{"formula": "orthorhombic Rb₂CuBr₃", "sg": "Pnma, no. 62", "case": "Cl(Br) defect (site 1 of 3), 1 in 24", "xc": "r2SCAN", "substitution energy [eV]": -0.3}
{"formula": "hexagonal HfZrTiN₃", "sg": "P6̄m2, no. 187", "case": "C(N) defect (next to 3 Hf, 2 N and 3 Ti), 1 in 24", "xc": "r2SCAN", "substitution energy [eV]": 1.8}
{"formula": "tetragonal Cu₃AsS₄", "case": "Ga(As) defect, 1 in 5", "xc": "HSE06", "substitution energy [eV]": -0.6}
{"formula": "MgIrGe", "sg": "P4/nmm", "case": "Cu substituting for Ir, 1 in 8", "xc": "PBEsol", "substitution energy [eV]": 1.1}
{"formula": "C15 TaV₂", "sg": "Fd3̄m, no. 227", "case": "Li(V) defect, 1 in 16", "xc": "PET-OMat-S (machine-learned potential)", "substitution energy [eV]": 2.1}
{"formula": "monoclinic Ga₅AlN₄As₂", "sg": "Cm, no. 8", "case": "P(N) defect (site 2 of 4), 1 in 12", "xc": "LDA", "remark": "doubtful: it includes the strain energy of another functional's geometry", "substitution energy [eV]": 0.1}
{"formula": "Ba2MgO3", "sg": "C2/c", "case": "As substituting for O (site 1 of 4), 1 in 12", "xc": "LDA", "remark": "doubtful: it includes the strain energy of another functional's geometry", "substitution energy [eV]": 6.7}
{"formula": "Al5BN3As3", "sg": "P3m1", "case": "O substituting for N (site 1 of 3), 1 in 12", "xc": "mBEEF", "remark": "doubtful: it includes the strain energy of another functional's geometry", "substitution energy [eV]": -0.8}
{"formula": "Ti3SiO", "sg": "Cmcm", "case": "N substituting for O, 1 in 6", "xc": "r²SCAN+D3(BJ)", "substitution energy [eV]": 1.5}
{"formula": "triclinic HgZnTe₂", "sg": "P1, no. 1", "case": "Bi(Zn) defect (site 1 of 3), 1 in 6", "xc": "PBEsol", "remark": "doubtful", "substitution energy [eV]": 1.6}
{"formula": "monoclinic In₈N₃P₂As₃", "sg": "Pm, no. 6", "case": "S(P) defect (site 2 of 2), 1 in 4", "xc": "r2SCAN", "substitution energy [eV]": -1.1}
{"formula": "trigonal WTi₅C₄Si₂", "sg": "P3m1, no. 156", "case": "Bi(Si) defect (next to 6 Ti), 1 in 8", "xc": "r²SCAN+SOC", "remark": "doubtful: it includes the strain energy of another functional's geometry", "substitution energy [eV]": 1.4}
{"formula": "orthorhombic Ca₄AuGa₃", "sg": "Pmm2, no. 25", "case": "In(Au) defect, 1 in 4", "xc": "optB88-vdW", "remark": "doubtful: it includes the strain energy of another functional's geometry", "substitution energy [eV]": 0.8}
{"formula": "TiRh3", "sg": "Pm-3m", "case": "Cu substituting for Rh, 1 in 24", "xc": "PBEsol", "substitution energy [eV]": 0.5}
{"formula": "tetragonal SrFe₂PAs", "sg": "I4mm, no. 107", "case": "Pb(As) defect, 1 in 5", "xc": "r2SCAN", "substitution energy [eV]": 2.6}
{"formula": "orthorhombic LaCuO₃", "sg": "Ama2, no. 40", "case": "Ca(La) defect, 1 in 8", "xc": "r2SCAN", "substitution energy [eV]": 3.9}
{"formula": "cubic Fe₁₃Ge₃", "sg": "Pm3̄m, no. 221", "case": "Li(Fe) defect (site 2 of 4), 1 in 26", "xc": "PBEsol", "substitution energy [eV]": 1.0}
{"formula": "ilmenite-type zinc metastannate", "case": "Co(Zn) defect, 1 in 8", "xc": "r2SCAN", "substitution energy [eV]": 1.0}
{"formula": "monoclinic SnSi₃CGe₃", "sg": "Pm, no. 6", "case": "Bi(Ge) defect (site 3 of 6), 1 in 12", "xc": "r²SCAN+SOC", "remark": "doubtful: it includes the strain energy of another functional's geometry", "substitution energy [eV]": 1.6}
{"formula": "monoclinic Ag₂AlTe₃", "sg": "Cc, no. 9", "case": "Cl(Te) defect (site 3 of 3), 1 in 18", "xc": "PBEsol", "substitution energy [eV]": -1.1}
{"formula": "Ti2Pt2SSe7", "sg": "P3m1", "case": "Cl substituting for Se (site 6 of 7), 1 in 21", "xc": "r²SCAN+D3(BJ)", "substitution energy [eV]": -0.9}
{"formula": "orthorhombic Mg₂LaPt", "sg": "Cmcm, no. 63", "case": "Li(Mg) defect, 1 in 12", "xc": "LDA", "remark": "doubtful: it includes the strain energy of another functional's geometry", "substitution energy [eV]": 0.4}
{"formula": "tetragonal Co₂HfSi₂", "sg": "I4/mmm, no. 139", "case": "La(Hf) defect, 1 in 5", "xc": "MS-B86bl", "remark": "doubtful: it includes the strain energy of another functional's geometry", "substitution energy [eV]": 0.9}
{"formula": "monoclinic Ag₅Al₇", "sg": "P2/m, no. 10", "case": "Sn(Al) defect (next to 7 Ag and 5 Al), 1 in 14", "xc": "r2SCAN", "substitution energy [eV]": 0.6}
{"formula": "LaCo3CuC", "sg": "P6/mmm", "case": "P substituting for C, 1 in 6", "xc": "PET-MAD-S 1.6 (machine-learned potential)", "substitution energy [eV]": -1.0}
{"formula": "stannite Cu₂ZnSiTe₄", "case": "Au(Zn) defect, 1 in 4", "xc": "HSE06", "remark": "doubtful: it includes the strain energy of another functional's geometry", "substitution energy [eV]": 1.3}
{"formula": "A15 Ta₃Au", "sg": "Pm3̄n, no. 223", "case": "Lu(Au) defect, 1 in 8", "xc": "PBEsol", "substitution energy [eV]": 1.4}
{"formula": "A15 Nb₃In", "case": "Fe(Nb) defect, 1 in 24", "xc": "HSE06", "substitution energy [eV]": 0.1}
{"formula": "trigonal Hf₂ZrSiC₄", "sg": "P3m1, no. 156", "case": "In(Si) defect, 1 in 4", "xc": "HSE06", "remark": "doubtful: it includes the strain energy of another functional's geometry", "substitution energy [eV]": 1.8}
{"formula": "tetragonal La₅Zn₃", "sg": "P4/mmm, no. 123", "case": "Ga(Zn) defect (site 1 of 2), 1 in 12", "xc": "r2SCAN", "remark": "doubtful", "substitution energy [eV]": -0.6}
{"formula": "tetragonal Ru₅NiAl₆", "sg": "P4/mmm, no. 123", "case": "Fe(Ru) defect (site 3 of 3), 1 in 20", "xc": "AM05", "remark": "doubtful: it includes the strain energy of another functional's geometry", "substitution energy [eV]": 0.8}
{"formula": "tetragonal Hf₂Ge", "sg": "I4/mcm, no. 140", "case": "Ba(Hf) defect, 1 in 16", "xc": "PBEsol", "substitution energy [eV]": 3.8}